First-principles data

rhombohedral SnPbLi₂Cl₆ (R3) / LDA / ΔE_f: -1.54 eV atom⁻¹
LiCdAlS3 (Cm) / r2SCAN / min. optical phonon freq. at Γ (imag. as negative): 72.75 1/cm
orthorhombic ZnHgMg₂Te₄ (Pmm2), fixed Cd₂HgZnTe₄ cell / PET-OMAD-S (machine-learned potential) / min. optical phonon freq. at Γ (imag. as negative): 22.73 1/cm
monoclinic Sn₂BaO₃ (C2/c), +1.5% [001]/[010] shear strain / PBEsol / low-frequency dielectric constant: 18.1
tetragonal AlAgO₂ (I-42d) / PBEsol / ΔE_f: -1.88 eV atom⁻¹
AuBeAs (P63mc) / PBEsol / ΔE_f: -0.03 eV atom⁻¹
monoclinic Te₂PtS₆ (C2/m) / rVV10 / ΔE_f: -0.16 eV atom⁻¹
Sc2PSe (P4/mmm) / rev-vdW-DF2 / volume per atom: 19.2 Å³/atom
tetragonal PdWTi₂ (P4/mmm) / N12 / density of states within about 0.2 eV of the Fermi energy: 0.726 states/eV per atom / average v_F: 3.389 10⁵ m/s / unscreened plasma energy averaged over polarisation directions: 4.373 eV / free-carrier plasma energy in the ab plane: 4.731 eV / Drude plasma energy ħω_p along the c axis: 3.550 eV / orientationally averaged ρλ figure of merit: 11.31 10⁻¹⁶ Ω m²
Mg2SeTe (I-42d), at 3 GPa / PBEsol / min. optical phonon freq. at Γ (imag. as negative): 47.31 1/cm / mean κ_lat (T = 300 K): 3.850 W/(m K) / basal-plane (⊥ c) lattice thermal conductivity at T = 300 K: 3.924 W/(m K) / c-axis lattice thermal conductivity at 300 K: 3.701 W/(m K) / κ_l,avg (300 K, no isotope scattering): 3.934 W/(m K)
Mg2SnPbS2Se2 (Cm), +2% uniaxial strain along [001] / PBE0-1/3 / calculated E_gap: 2.52 eV
Ti3AlC (Pm-3m), +2.4% biaxial strain in the (001) plane, other dimensions held / PBEsol (remark: without LO-TO splitting) / highest Γ-point phonon frequency: 702 1/cm